[r²SCAN+rVV10] Br₂I₂Nb (Cm): total magnetic moment per atom = 0.00 μB/atom
[PBE] Au₂MgSn₂Zr (I4̄2d): total magnetic moment per atom = 0.00 μB/atom
[PBE] DyIrSb (Pnma) (remark: 4f moments left out): total magnetic moment per atom = 0.00 μB/atom
[PBE] CsO₄SiTl (Cc): total magnetic moment per atom = 0.00 μB/atom
[HSE06] CsFeOSe (Ima2): total magnetic moment per atom = 0.00 μB/atom
[HSE06] Ag₉F₄₂Lu₁₁ (P4/m): total magnetic moment per atom = 0.00 μB/atom
[r2SCAN] Cu3SbS3 (R3c): total magnetic moment per atom = 0.00 μB/atom
[r²SCAN+D4] F₂O₃S₂ (P1): total magnetic moment per atom = 0.00 μB/atom
[r²SCAN+U] AmBa₂CrO₆ (Fm3̄m): total magnetic moment per atom = 0.10 μB/atom
[PBE] GaITe (Pmn2₁): total magnetic moment per atom = 0.00 μB/atom
[PBE] rhombohedral iron(III) fluoride (R3̄c): total magnetic moment per atom = 0.00 μB/atom
[r2SCAN] CrI₃Rb (P1̄): total magnetic moment per atom = 0.00 μB/atom
[r2SCAN] B₂CoGd (Pnma): total magnetic moment per atom = 0.00 μB/atom
[r2SCAN] MoBeP (Pnma): total magnetic moment per atom = 0.00 μB/atom
[r²SCAN+rVV10] La₄N₂S₃ (Pnnm): total magnetic moment per atom = 0.00 μB/atom
[r²SCAN+rVV10] thallium bromide (I4₁/a): total magnetic moment per atom = 0.00 μB/atom
[PBE] Ge₂Hf₃ (P4/mbm): total magnetic moment per atom = 0.00 μB/atom
[HSE06] N₅NbSiY₂ (P4/nmm): total magnetic moment per atom = 0.00 μB/atom
[r2SCAN] AgSeTl (P6₃/mmc): total magnetic moment per atom = 0.00 μB/atom
[r²SCAN+U] Ba2FeNbO6 (Cmmm): total magnetic moment per atom = 0.00 μB/atom
[HSE06] lithium arsenate (Pmn2₁): total magnetic moment per atom = 0.00 μB/atom
[r2SCAN] Be₃NiTc₂ (P6₃/mmc): total magnetic moment per atom = 0.00 μB/atom
[r²SCAN+U] cobalt trifluoride (Pnma): total magnetic moment per atom = 0.00 μB/atom
[r²SCANh] Mg₂N₂Zn (P2₁/m): total magnetic moment per atom = 0.00 μB/atom
[r²SCAN+U] CuCrF6 (P-31c): total magnetic moment per atom = 0.12 μB/atom
[PBE] LiTi2Al (Fm-3m): total magnetic moment per atom = 0.00 μB/atom
[r²SCAN+U] Ba2FeTaO6 (Cmmm): total magnetic moment per atom = 0.00 μB/atom
[r²SCAN+rVV10] BiBr₅Ca₄ (C2/m): total magnetic moment per atom = 0.00 μB/atom
[r2SCAN] B₇NiP₉ (P3m1) (remark: the magnetic order is undecided): total magnetic moment per atom = 0.02 μB/atom
[HSE06] ErAgW2O8 (C2/m) (remark: 4f moments left out): total magnetic moment per atom = 0.00 μB/atom
[r2SCAN] O₄RuSr (Cmc2₁): total magnetic moment per atom = 0.00 μB/atom
[r²SCAN+rVV10] F₆GeHg (R3̄): total magnetic moment per atom = 0.00 μB/atom